Relaxed structures from a DFT study of interstitial Au in Ge4SeS3 (P-1)

They can include metastable forms and reference structures, such as a clean host or a free molecule. Learned potentials proposed many of the starting structures, and made any amorphous part.

A periodic cell (AuGe32S24Se8, charge +3), relaxed in r2SCAN+rVV10 with forces of up to 0.15 eV/Å left:
65
Lattice="2.3529 -11.3034 -0.0003 -11.5463 -0.0593 -0.0006 -3.515 2.8268 -10.6645" pbc="T T T"
Ge -11.186 -3.982 -10.047
Au -10 -6.031 -9.724
Ge -1.201 -7.258 -9.441
Ge -8.012 -1.836 -9.42
Ge -2.377 -1.668 -9.399
Ge -6.633 -7.539 -9.269
Ge -4.486 -4.609 -9.328
Ge -11.477 0.853 -9.345
Ge -5.663 1.025 -9.303
S -1.539 -4.783 -9.09
S -10.495 -2.079 -9.084
S -3.509 -7.845 -8.993
S -6.844 -5.136 -9.037
S -4.714 -2.187 -9.046
S -8.061 0.576 -9.04
S -13.888 0.676 -9.049
S -8.978 -8.043 -8.86
S -9.768 -5.204 -7.379
Se -0.616 -7.704 -6.961
S -10.916 0.577 -6.955
S -4.034 -5.001 -6.927
Se -7.61 -2.252 -6.922
Se -1.901 -1.998 -6.871
S -5.171 0.628 -6.949
Ge -7.483 -4.765 -6.77
Se -6.239 -7.93 -6.736
Ge -5.075 -1.803 -6.662
Ge -8.523 0.791 -6.654
Ge -2.798 1.061 -6.668
Ge -3.715 -7.387 -6.591
Ge -1.702 -4.494 -6.581
Ge -10.953 -1.799 -6.551
Ge -9.709 -7.448 -6.515
Ge -7.361 -6.913 -4.444
Ge -3.955 -9.585 -4.132
Ge -1.872 -6.734 -3.985
Ge -5.31 -3.827 -3.953
Ge -9.854 -9.486 -3.855
Ge -11.107 -3.778 -3.872
Ge -8.759 -1.113 -3.923
Ge -3.054 -1.05 -3.927
Se -10.914 -6.306 -3.758
S -1.628 -9.138 -3.685
Se -5.05 -6.358 -3.711
S -2.923 -3.462 -3.655
Se -6.252 -0.784 -3.712
Se -12.071 -0.699 -3.686
S -8.709 -3.516 -3.594
S -7.456 -9.175 -3.442
S -4.352 -9.215 -1.707
S -2.279 -6.288 -1.588
S -5.773 -3.542 -1.561
S 1.146 -9.06 -1.534
S -8.216 -6.235 -1.493
S -0.038 -3.415 -1.507
S -9.156 -0.679 -1.466
S -3.391 -0.666 -1.548
Ge -6.551 -9.709 -1.389
Ge -1.218 -9.55 -1.292
Ge 0.888 -6.643 -1.258
Ge -8.185 -3.764 -1.253
Ge -2.449 -3.85 -1.291
Ge -4.598 -6.796 -1.242
Ge -11.644 -1.063 -1.183
Ge -5.754 -1.129 -1.191

A periodic cell (AuGe32S24Se8, charge +1), relaxed in r2SCAN+rVV10 with forces of up to 0.23 eV/Å left:
65
Lattice="2.3529 -11.3034 -0.0003 -11.5463 -0.0593 -0.0006 -3.515 2.8268 -10.6645" pbc="T T T"
Au -11.708 -5.806 -10.446
Ge -0.96 -7.996 -9.402
Ge -6.815 -7.418 -9.396
Ge -13.647 -2.01 -9.386
Ge -7.926 -1.752 -9.415
Ge -4.298 -4.746 -9.269
Ge -9.671 -4.641 -9.294
Ge -5.681 0.941 -9.34
Ge -11.465 0.99 -9.341
S -3.358 -7.967 -9.062
S -9.158 -7.91 -9.056
S -10.249 -2.294 -9.077
S -4.473 -2.332 -9.11
S -8.068 0.637 -9.081
S -6.962 -5.014 -9.042
S -1.6 -4.573 -9.021
S -13.852 0.685 -9.035
S -10.892 0.573 -7.007
S -5.12 0.556 -6.991
Se -6.303 -7.813 -6.919
Se -0.562 -7.676 -6.933
S -9.751 -5.067 -6.949
S -4.028 -5.076 -6.878
Se -7.429 -2.153 -6.92
Se -1.717 -2.014 -6.859
Ge -9.579 -7.482 -6.693
Ge -3.783 -7.49 -6.685
Ge -7.355 -4.678 -6.657
Ge -10.717 -1.821 -6.718
Ge -4.89 -1.85 -6.748
Ge -8.531 0.963 -6.716
Ge -2.77 1.037 -6.674
Ge -1.652 -4.593 -6.615
Ge -4.163 -9.561 -4.06
Ge -8.807 -1.147 -4.059
Ge -9.985 -9.529 -4.01
Ge -7.713 -6.736 -4.014
Ge -2.014 -6.712 -3.998
Ge -11.113 -3.815 -4.004
Ge -5.315 -3.849 -3.991
Ge -3.111 -1.085 -3.982
Se -11.04 -6.353 -3.821
S -7.576 -9.169 -3.705
S -1.831 -9.127 -3.73
Se -5.215 -6.388 -3.747
S -8.714 -3.517 -3.701
S -2.933 -3.492 -3.695
Se -6.331 -0.759 -3.731
Se -12.148 -0.729 -3.747
S 1.036 -9.067 -1.672
S -8.173 -6.302 -1.666
S -4.663 -9.175 -1.635
S -2.359 -6.328 -1.614
S -5.778 -3.545 -1.609
S -0.02 -3.471 -1.627
S -9.265 -0.682 -1.62
S -3.474 -0.655 -1.609
Ge -6.914 -9.679 -1.535
Ge -1.322 -9.531 -1.363
Ge 0.964 -6.631 -1.379
Ge -4.734 -6.71 -1.28
Ge -8.19 -3.887 -1.328
Ge -2.419 -3.894 -1.332
Ge -11.674 -1.133 -1.287
Ge -5.829 -1.129 -1.221

A periodic cell (AuGe32S24Se8, charge -1), relaxed in r2SCAN+rVV10 with forces of up to 0.11 eV/Å left:
65
Lattice="2.3529 -11.3034 -0.0003 -11.5463 -0.0593 -0.0006 -3.515 2.8268 -10.6645" pbc="T T T"
Ge -10.405 -4.633 -9.746
Ge -6.757 -7.55 -9.502
Ge -1.046 -7.388 -9.399
Ge -4.489 -4.597 -9.415
Ge -8.071 -1.878 -9.369
Ge -2.354 -1.699 -9.442
S -6.836 -5.117 -9.254
Ge -11.439 0.853 -9.344
Ge -5.704 1.048 -9.286
S -9.147 -8.044 -9.239
S -3.43 -7.8 -9.062
S -12.712 -5.046 -9.092
S -10.461 -2.281 -9.07
S -4.709 -2.159 -9.061
S -13.871 0.641 -9.027
S -8.103 0.551 -9.039
S -9.412 -5.349 -7.601
Se -6.325 -7.888 -6.975
S -4.353 -4.929 -7.043
S -10.995 0.664 -6.994
Se -0.498 -7.771 -6.929
Ge -9.469 -7.638 -6.904
Ge -7.099 -4.837 -6.859
Se -7.537 -2.292 -6.902
Se -1.867 -2.122 -6.908
S -5.189 0.648 -6.949
Ge -3.855 -7.277 -6.717
Ge -1.732 -4.646 -6.685
Ge -10.894 -1.959 -6.673
Ge -5.043 -1.783 -6.68
Ge -8.631 0.895 -6.683
Ge -2.796 1.011 -6.668
Au -10.881 -4.47 -5.985
Ge -9.93 -9.552 -3.968
Ge -4.122 -9.541 -3.986
Ge -7.71 -6.792 -4.033
Ge -3.069 -1.128 -3.973
Ge -1.935 -6.706 -3.896
Ge -5.312 -3.866 -3.937
Ge -8.881 -1.166 -3.947
Se -5.194 -6.405 -3.79
S -7.548 -9.194 -3.708
Se -12.124 -0.788 -3.701
Se -6.362 -0.762 -3.707
S -1.763 -9.134 -3.641
Se -11.008 -6.328 -3.617
Ge -11.219 -3.735 -3.632
S -8.745 -3.549 -3.583
S -2.915 -3.515 -3.596
S -4.635 -9.194 -1.632
S 1.164 -9.147 -1.594
S -8.087 -6.383 -1.629
S -5.77 -3.561 -1.568
S -9.284 -0.72 -1.576
S -3.471 -0.679 -1.575
S -2.353 -6.313 -1.522
Ge -7.025 -9.609 -1.345
Ge -1.219 -9.564 -1.291
Ge -4.727 -6.781 -1.272
Ge -8.171 -3.96 -1.266
Ge -10.445 -6.8 -1.152
Ge -2.506 -3.881 -1.164
S -0.131 -3.428 -1.155
Ge -5.83 -1.139 -1.215
Ge -0.129 -1.009 -1.131

A periodic cell (AuGe32S24Se8, atomic moments summing to 0.6 μB), relaxed in r2SCAN+rVV10 with forces of up to 0.12 eV/Å left:
65
Lattice="2.3529 -11.3034 -0.0003 -11.5463 -0.0593 -0.0006 -3.515 2.8268 -10.6645" pbc="T T T"
Ge -10.427 -4.578 -9.764
Ge -6.756 -7.546 -9.467
Ge -2.346 -1.702 -9.45
Ge -1.064 -7.4 -9.412
Ge -4.477 -4.615 -9.428
Ge -8.068 -1.844 -9.388
Ge -11.454 0.904 -9.363
Ge -5.714 1.023 -9.316
S -9.153 -7.998 -9.202
S -6.822 -5.11 -9.217
S -3.441 -7.838 -9.072
S -12.739 -5.041 -9.124
S -10.462 -2.234 -9.083
S -4.7 -2.188 -9.08
S -13.878 0.643 -9.057
S -8.111 0.576 -9.047
S -9.453 -5.297 -7.523
S -4.187 -4.985 -7.043
S -10.99 0.65 -6.999
S -5.186 0.634 -6.975
Se -6.327 -7.868 -6.946
Se -0.518 -7.757 -6.936
Ge -9.501 -7.613 -6.862
Se -7.551 -2.261 -6.914
Se -1.869 -2.086 -6.946
Ge -7.158 -4.787 -6.845
Ge -3.837 -7.372 -6.715
Ge -1.739 -4.598 -6.749
Ge -10.889 -1.863 -6.693
Ge -5.047 -1.786 -6.699
Ge -8.61 0.908 -6.684
Ge -2.799 1.016 -6.689
Au -10.887 -4.389 -5.943
Ge -9.91 -9.576 -3.982
Ge -4.123 -9.55 -3.983
Ge -7.698 -6.796 -4.009
Ge -3.096 -1.129 -3.967
Ge -1.924 -6.734 -3.917
Ge -5.331 -3.891 -3.943
Ge -8.902 -1.147 -3.912
Se -5.192 -6.424 -3.756
S -7.536 -9.196 -3.7
Se -12.123 -0.821 -3.732
Se -6.374 -0.774 -3.719
S -1.758 -9.148 -3.649
Se -10.983 -6.383 -3.583
Ge -11.154 -3.831 -3.564
S -2.948 -3.522 -3.629
S -8.769 -3.532 -3.497
S -4.623 -9.208 -1.622
S 1.181 -9.203 -1.594
S -8.063 -6.385 -1.592
S -5.772 -3.558 -1.565
S -9.304 -0.693 -1.554
S -3.484 -0.697 -1.584
S -2.339 -6.32 -1.542
Ge -7.017 -9.587 -1.338
Ge -1.214 -9.584 -1.3
Ge -4.698 -6.803 -1.256
S -0.14 -3.432 -1.254
Ge -8.145 -3.964 -1.183
Ge -2.547 -3.904 -1.217
Ge -5.852 -1.135 -1.229
Ge -0.153 -0.982 -1.175
Ge -10.418 -6.861 -1.123

A periodic cell (AuGe32S24Se8, charge +2, atomic moments summing to 0.7 μB), relaxed in r2SCAN+rVV10 with forces of up to 0.20 eV/Å left:
65
Lattice="2.3529 -11.3034 -0.0003 -11.5463 -0.0593 -0.0006 -3.515 2.8268 -10.6645" pbc="T T T"
Au -11.704 -5.817 -10.475
Ge -0.917 -8.012 -9.394
Ge -6.829 -7.405 -9.424
Ge -13.665 -2.072 -9.415
Ge -7.898 -1.771 -9.409
Ge -4.31 -4.767 -9.255
Ge -9.686 -4.647 -9.279
Ge -5.648 0.907 -9.331
Ge -11.477 1.015 -9.348
S -3.283 -8.004 -9.076
S -4.484 -2.358 -9.101
S -10.227 -2.311 -9.088
S -8.036 0.623 -9.089
S -9.144 -7.9 -9.013
S -7.034 -5.012 -9.035
S -1.629 -4.585 -9.044
S -13.883 0.778 -9.023
Se -6.253 -7.819 -6.963
S -5.114 0.54 -6.98
S -10.885 0.568 -7.031
Se -0.541 -7.678 -6.942
S -9.775 -5.061 -6.942
S -4.026 -5.091 -6.866
Se -7.426 -2.159 -6.905
Se -1.722 -1.996 -6.884
Ge -9.571 -7.466 -6.655
Ge -3.744 -7.504 -6.68
Ge -4.879 -1.869 -6.73
Ge -10.719 -1.824 -6.722
Ge -8.52 0.962 -6.739
Ge -7.379 -4.678 -6.636
Ge -1.66 -4.568 -6.606
Ge -2.772 1.037 -6.645
Ge -4.149 -9.571 -4.084
Ge -8.781 -1.171 -4.092
Ge -9.981 -9.519 -4.032
Ge -7.721 -6.729 -4.006
Ge -2.047 -6.698 -3.967
Ge -11.12 -3.792 -3.978
Ge -5.325 -3.841 -3.99
Ge -3.119 -1.078 -3.988
Se -11.072 -6.332 -3.816
S -7.58 -9.157 -3.718
S -1.831 -9.113 -3.71
Se -5.232 -6.385 -3.745
S -8.714 -3.535 -3.683
S -2.939 -3.484 -3.703
Se -6.316 -0.764 -3.725
Se -12.15 -0.707 -3.748
S -4.672 -9.177 -1.65
S 1.043 -9.049 -1.695
S -8.186 -6.338 -1.658
Ge -6.905 -9.695 -1.563
S -2.39 -6.312 -1.596
S -5.776 -3.554 -1.605
S -0.041 -3.425 -1.599
S -9.257 -0.686 -1.641
S -3.461 -0.656 -1.615
Ge 0.954 -6.627 -1.388
Ge -1.309 -9.542 -1.348
Ge -4.762 -6.716 -1.287
Ge -8.181 -3.897 -1.307
Ge -2.452 -3.862 -1.33
Ge -11.662 -1.091 -1.303
Ge -5.816 -1.135 -1.213

A periodic cell (AuGe32S24Se8, charge +3), relaxed in r2SCAN+rVV10 with forces of up to 0.11 eV/Å left:
65
Lattice="2.3529 -11.3034 -0.0003 -11.5463 -0.0593 -0.0006 -3.515 2.8268 -10.6645" pbc="T T T"
Au -3.723 -3.173 -10.535
Ge -1.158 -7.259 -9.453
Ge -6.862 -7.61 -9.417
Ge -10.239 -4.652 -9.366
Ge -8.03 -1.893 -9.403
Ge -5.608 0.689 -9.38
Ge -11.437 0.998 -9.382
Ge -4.451 -5.21 -9.24
Ge -2.366 -1.456 -9.239
S -9.228 -7.905 -9.143
S -3.617 -7.423 -9.148
S -6.778 -5.2 -9.115
S -10.391 -2.265 -9.073
S -7.993 0.494 -9.108
S -13.839 0.793 -9.092
S -12.589 -4.964 -9.027
S -4.77 -1.699 -8.889
Se -0.628 -7.686 -6.977
S -9.649 -5.09 -7.038
S -4.007 -4.898 -6.97
S -10.871 0.59 -7.038
S -5.248 0.8 -6.95
Se -6.349 -7.897 -6.917
Se -7.58 -2.252 -6.893
Se -1.762 -2.06 -6.939
Ge -9.624 -7.486 -6.785
Ge -3.871 -7.364 -6.691
Ge -7.289 -4.761 -6.692
Ge -1.599 -4.581 -6.697
Ge -10.769 -1.795 -6.719
Ge -8.485 0.882 -6.721
Ge -2.862 1.122 -6.659
Ge -5.205 -1.591 -6.293
Ge -9.821 -9.597 -4.134
Ge -7.666 -6.829 -4.077
Ge -4.197 -9.452 -3.997
Ge -1.976 -6.69 -4.031
Ge -11.101 -3.832 -4.032
Ge -8.931 -1.103 -3.977
Ge -5.478 -3.816 -3.92
Ge -3.154 -0.968 -3.94
Se -10.995 -6.392 -3.824
Se -12.158 -0.781 -3.781
Se -6.405 -0.692 -3.782
S -7.487 -9.205 -3.695
S -1.803 -9.071 -3.707
Se -5.219 -6.332 -3.709
S -3.096 -3.382 -3.701
S -8.768 -3.507 -3.625
S 1.17 -9.198 -1.69
S -2.386 -6.168 -1.68
S -0.132 -3.46 -1.695
S -4.595 -9.181 -1.616
Ge -10.312 -6.99 -1.575
S -8.122 -6.366 -1.622
S -5.912 -3.514 -1.559
S -9.252 -0.71 -1.608
S -3.534 -0.573 -1.572
Ge -1.291 -9.48 -1.397
Ge -2.522 -3.756 -1.418
Ge -6.989 -9.597 -1.304
Ge -8.307 -3.904 -1.274
Ge -11.648 -1.083 -1.277
Ge -5.91 -1.067 -1.252
Ge -4.704 -6.775 -1.207

A periodic cell (AuGe32S24Se8, charge +3), relaxed in r2SCAN+rVV10 with forces of up to 0.27 eV/Å left:
65
Lattice="2.3529 -11.3034 -0.0003 -11.5463 -0.0593 -0.0006 -3.515 2.8268 -10.6645" pbc="T T T"
Ge -6.878 -7.43 -9.463
Ge -13.748 -1.818 -9.415
Ge -7.866 -1.764 -9.397
Ge -11.411 0.949 -9.359
Ge -9.672 -4.652 -9.259
Ge -4.409 -4.63 -9.277
Ge -5.574 0.994 -9.336
S -9.195 -7.952 -9.057
S -3.436 -7.874 -9.058
Ge -1.302 -7.103 -9.054
S -10.213 -2.324 -9.106
S -4.562 -2.222 -9.089
S -13.806 0.629 -9.077
S -7.966 0.64 -9.094
S -7.039 -5.002 -9.05
S -1.515 -4.848 -8.886
Se -6.333 -7.832 -6.976
S -10.838 0.522 -7.045
S -5.085 0.596 -7
Se -0.514 -7.762 -6.898
S -9.759 -5.096 -6.943
S -4.151 -4.984 -6.861
Se -7.458 -2.162 -6.889
Se -1.733 -1.998 -6.888
Ge -9.51 -7.499 -6.705
Ge -10.716 -1.875 -6.73
Ge -4.932 -1.807 -6.712
Ge -8.479 0.942 -6.744
Ge -2.717 0.944 -6.725
Ge -3.888 -7.386 -6.601
Ge -7.361 -4.689 -6.633
Ge -1.942 -4.375 -5.988
Ge -9.972 -9.579 -4.076
Ge -4.159 -9.573 -4.102
Ge -8.776 -1.243 -4.072
Ge -7.729 -6.807 -3.991
Ge -5.425 -3.852 -3.991
Ge -3.101 -1.014 -4.024
Ge -2.015 -6.708 -3.936
Ge -11.061 -3.838 -3.929
S -7.548 -9.222 -3.778
Se -11.047 -6.367 -3.791
Se -5.239 -6.398 -3.756
S -2.991 -3.46 -3.755
Se -6.312 -0.775 -3.753
S -1.84 -9.109 -3.739
Se -12.132 -0.752 -3.741
S -8.674 -3.608 -3.59
S -4.654 -9.195 -1.666
S 1.015 -9.096 -1.737
Ge -6.87 -9.763 -1.64
S -8.178 -6.477 -1.593
S -2.378 -6.31 -1.574
S -5.746 -3.563 -1.597
S -0.038 -3.445 -1.573
S -9.233 -0.732 -1.644
S -3.466 -0.66 -1.646
Ge -1.316 -9.556 -1.382
Ge 0.912 -6.699 -1.354
Ge -4.761 -6.728 -1.294
Ge -2.413 -3.882 -1.307
Ge -11.672 -1.073 -1.251
Ge -8.111 -3.978 -1.2
Ge -5.817 -1.126 -1.241
Au -8.119 -8.55 -0.007

A periodic cell (AuGe32S24Se8, charge +2, atomic moments summing to 0.7 μB), relaxed in r2SCAN+rVV10 with forces of up to 0.12 eV/Å left:
65
Lattice="2.3529 -11.3034 -0.0003 -11.5463 -0.0593 -0.0006 -3.515 2.8268 -10.6645" pbc="T T T"
Ge -8.006 -1.777 -9.455
Ge -6.905 -7.392 -9.422
Ge -1.176 -7.372 -9.365
Ge -4.578 -4.615 -9.37
Ge -2.229 -1.95 -9.42
Ge -10.292 -4.696 -9.345
Ge -11.319 0.995 -9.337
Ge -5.894 1.32 -9.219
S -9.257 -7.913 -9.06
S -6.974 -4.969 -9.07
S -10.374 -2.256 -9.115
S -4.622 -2.17 -9.135
S -13.764 0.487 -9.119
S -8.138 0.704 -9.06
S -12.706 -5.051 -9.045
S -3.575 -7.673 -8.929
S -9.781 -5.064 -6.985
S -4.06 -4.912 -6.974
Se -7.534 -2.12 -6.96
S -10.937 0.569 -6.973
S -5.179 0.669 -7.033
Se -6.454 -7.761 -6.9
Se -0.616 -7.758 -6.907
Se -1.705 -2.118 -6.917
Ge -5.023 -1.769 -6.78
Ge -9.63 -7.474 -6.676
Ge -7.401 -4.663 -6.69
Ge -1.671 -4.654 -6.651
Ge -10.708 -1.843 -6.741
Ge -8.593 1.031 -6.63
Ge -2.87 1.083 -6.623
Ge -3.98 -7.287 -6.537
Ge -2.984 -1.208 -4.339
Ge -4.328 -9.446 -3.952
Ge -7.75 -6.815 -3.963
Ge -1.984 -6.662 -4.006
Ge -10.949 -3.962 -4.041
Ge -5.283 -3.831 -3.986
Ge -8.909 -1.223 -4.023
Ge -10.013 -9.623 -3.918
S -1.932 -9.066 -3.765
Se -10.975 -6.48 -3.772
Se -5.225 -6.357 -3.741
S -8.584 -3.604 -3.727
S -2.876 -3.536 -3.718
Se -6.465 -0.669 -3.748
S -7.632 -9.234 -3.636
Se -12.217 -0.805 -3.488
S -3.764 -0.468 -1.939
S -4.73 -9.135 -1.567
S 1.016 -9.149 -1.596
S -8.092 -6.406 -1.589
S -2.339 -6.32 -1.606
S 0.257 -3.821 -1.583
S -5.741 -3.518 -1.604
S -9.143 -0.744 -1.562
Ge -1.422 -9.38 -1.434
Ge -2.274 -3.906 -1.359
Ge -7.119 -9.566 -1.28
Ge 1.051 -6.74 -1.259
Ge -8.123 -3.996 -1.346
Ge -5.99 -1.121 -1.255
Ge -4.727 -6.704 -1.246
Au -1.691 -1.064 -0.952
Ge -10.956 -1.767 -0.621

A periodic cell (AuGe32S24Se8, charge +2, atomic moments summing to 0.7 μB), relaxed in r2SCAN+rVV10 with forces of up to 0.14 eV/Å left:
65
Lattice="2.3529 -11.3034 -0.0003 -11.5463 -0.0593 -0.0006 -3.515 2.8268 -10.6645" pbc="T T T"
Ge -11.098 -4.002 -10.022
Au -9.943 -6.048 -9.666
Ge -1.157 -7.232 -9.442
Ge -8.025 -1.808 -9.414
Ge -2.354 -1.68 -9.391
Ge -6.655 -7.501 -9.277
Ge -4.5 -4.618 -9.31
Ge -11.464 0.874 -9.348
Ge -5.656 1.046 -9.32
S -1.525 -4.769 -9.101
S -10.501 -2.034 -9.075
S -13.873 0.673 -9.053
S -3.48 -7.833 -9
S -6.867 -5.098 -9.017
S -4.695 -2.187 -9.046
S -8.053 0.606 -9.038
S -8.974 -8.041 -8.794
S -9.732 -5.158 -7.156
S -10.9 0.572 -6.958
S -5.159 0.646 -6.967
Se -0.594 -7.684 -6.948
S -4.021 -4.995 -6.914
Se -7.595 -2.214 -6.919
Se -1.876 -2.002 -6.869
Se -6.227 -7.896 -6.772
Ge -7.442 -4.732 -6.698
Ge -5.066 -1.777 -6.669
Ge -2.792 1.08 -6.676
Ge -3.709 -7.384 -6.599
Ge -1.681 -4.505 -6.615
Ge -10.913 -1.807 -6.573
Ge -8.514 0.833 -6.646
Ge -9.691 -7.415 -6.436
Ge -7.414 -6.94 -4.419
Ge -4.006 -9.562 -4.08
Ge -1.88 -6.738 -3.977
Ge -5.32 -3.848 -3.954
Ge -9.886 -9.523 -3.926
Ge -11.1 -3.822 -3.904
Ge -8.787 -1.132 -3.938
Ge -3.067 -1.068 -3.925
S -7.479 -9.23 -3.679
S -1.665 -9.139 -3.684
Se -5.074 -6.376 -3.711
Se -10.915 -6.346 -3.729
Se -6.279 -0.772 -3.725
Se -12.087 -0.734 -3.699
S -8.707 -3.54 -3.619
S -2.937 -3.475 -3.641
S -4.446 -9.223 -1.688
S 1.176 -9.093 -1.555
S -2.292 -6.303 -1.585
S -5.791 -3.532 -1.566
S -3.413 -0.663 -1.551
S -8.179 -6.269 -1.499
S -0.032 -3.44 -1.531
S -9.166 -0.709 -1.516
Ge -6.731 -9.664 -1.426
Ge -1.206 -9.545 -1.3
Ge -2.436 -3.87 -1.285
Ge -8.199 -3.785 -1.274
Ge -4.62 -6.809 -1.242
Ge 0.936 -6.686 -1.236
Ge -11.61 -1.084 -1.201
Ge -5.785 -1.113 -1.212

A periodic cell (AuGe32S24Se8, charge +1), relaxed in r2SCAN+rVV10 with forces of up to 0.12 eV/Å left:
65
Lattice="2.3529 -11.3034 -0.0003 -11.5463 -0.0593 -0.0006 -3.515 2.8268 -10.6645" pbc="T T T"
Ge -11.574 1.184 -9.923
Ge -1.227 -7.323 -9.622
Ge -6.925 -7.46 -9.532
Ge -10.284 -4.711 -9.387
Ge -4.59 -4.578 -9.371
Ge -7.891 -1.907 -9.425
Ge -13.786 -1.715 -9.436
Ge -5.563 1.018 -9.424
S -9.266 -7.854 -9.252
S -12.743 -4.947 -9.158
S -7.908 0.533 -9.196
S -13.868 0.688 -9.16
S -3.526 -7.86 -9.128
S -6.969 -5.02 -9.072
S -10.292 -2.324 -9.103
S -4.61 -2.149 -9.097
S -10.649 0.408 -7.444
Se -6.404 -7.876 -7.031
Se -0.887 -7.614 -7.006
S -4.062 -4.982 -7.031
Se -1.735 -2.021 -6.96
S -5.102 0.653 -7.047
S -9.826 -4.916 -6.93
Se -7.46 -2.195 -6.911
Ge -8.351 0.905 -6.869
Ge -2.713 1.186 -6.772
Ge -3.921 -7.416 -6.732
Ge -7.359 -4.737 -6.679
Ge -1.721 -4.551 -6.732
Ge -10.729 -1.878 -6.734
Ge -4.935 -1.735 -6.719
Au -9.194 -9.062 -6.333
Ge -10.314 -6.973 -6.04
Ge -4.103 -9.53 -3.984
Ge -1.981 -6.753 -3.978
Ge -5.314 -3.873 -3.999
Ge -11.065 -3.846 -4.006
Ge -8.785 -1.164 -4.014
Ge -3.068 -1.045 -3.999
Ge -7.664 -6.875 -3.869
Ge -9.789 -9.551 -3.796
Se -5.167 -6.411 -3.757
Se -12.077 -0.762 -3.774
Se -6.298 -0.758 -3.756
S -1.727 -9.132 -3.67
Se -10.977 -6.402 -3.713
S -8.68 -3.561 -3.698
S -2.934 -3.462 -3.713
S -7.451 -9.231 -3.51
S -4.507 -9.185 -1.598
S -2.282 -6.291 -1.62
S -5.759 -3.555 -1.63
S -0.004 -3.513 -1.637
S -9.205 -0.764 -1.598
S -3.432 -0.656 -1.618
S -7.98 -6.392 -1.508
S 1.194 -9.168 -1.381
Ge -2.406 -3.871 -1.355
Ge -1.247 -9.543 -1.266
Ge -4.649 -6.762 -1.266
Ge -8.148 -3.962 -1.331
Ge -11.606 -1.163 -1.274
Ge -5.784 -1.146 -1.275
Ge -6.829 -9.668 -1.088
Ge -10.26 -6.887 -0.824

A periodic cell (AuGe32S24Se8, charge +1), relaxed in r2SCAN+rVV10 with forces of up to 0.17 eV/Å left:
65
Lattice="2.3529 -11.3034 -0.0003 -11.5463 -0.0593 -0.0006 -3.515 2.8268 -10.6645" pbc="T T T"
Ge -11.616 1.139 -9.824
Ge -1.169 -7.328 -9.46
Ge -7.941 -1.849 -9.454
Ge -6.88 -7.428 -9.422
Ge -10.293 -4.68 -9.388
Ge -2.237 -1.757 -9.42
Ge -5.66 1.072 -9.432
Ge -4.537 -4.611 -9.345
S -10.341 -2.282 -9.18
S -13.918 0.617 -9.161
S -8.001 0.59 -9.18
S -9.276 -7.815 -9.131
S -3.523 -7.815 -9.097
S -12.711 -4.986 -9.088
S -6.932 -5.017 -9.058
S -4.612 -2.182 -9.085
S -10.712 0.447 -7.482
S -5.238 0.66 -7.051
Se -0.691 -7.688 -6.983
S -9.812 -4.96 -7.015
S -4.016 -4.993 -6.998
Se -6.39 -7.844 -6.935
Se -7.504 -2.159 -6.935
Se -1.712 -2.077 -6.935
Ge -10.714 -1.89 -6.836
Ge -8.423 0.95 -6.831
Ge -2.892 1.106 -6.803
Ge -9.719 -7.393 -6.747
Ge -3.883 -7.399 -6.712
Ge -7.418 -4.685 -6.691
Ge -1.633 -4.612 -6.71
Ge -4.992 -1.746 -6.727
Au -12.043 1.403 -5.88
Ge -1.955 -6.723 -3.972
Ge -11.09 -3.89 -3.982
Ge -5.306 -3.865 -3.982
Ge -8.85 -1.122 -3.986
Ge -4.177 -9.511 -3.942
Ge -7.723 -6.79 -3.904
Ge -3.077 -1.064 -3.918
Se -10.969 -6.431 -3.774
S -1.798 -9.13 -3.676
Se -5.207 -6.398 -3.728
S -8.706 -3.517 -3.699
Se -6.35 -0.739 -3.749
S -2.933 -3.469 -3.648
Ge -9.793 -9.637 -3.516
Se -12.112 -0.799 -3.501
S -7.516 -9.173 -3.4
S -8.135 -6.294 -1.562
S -2.315 -6.316 -1.594
S 0.023 -3.579 -1.578
S -5.794 -3.527 -1.62
S -3.526 -0.624 -1.563
S -4.564 -9.174 -1.549
S -9.212 -0.72 -1.542
S 1.042 -9.046 -1.423
Ge -1.401 -9.515 -1.301
Ge -8.186 -3.888 -1.345
Ge -2.389 -3.906 -1.298
Ge -5.873 -1.122 -1.263
Ge -4.681 -6.75 -1.236
Ge 1.018 -6.564 -1.248
Ge -6.908 -9.61 -1.064
Ge -11.562 -1.256 -1.028
